[DFT-r2SCAN] Na3Mn2PdO6 [C2/m]: net magnetization = 0.75 μB/atom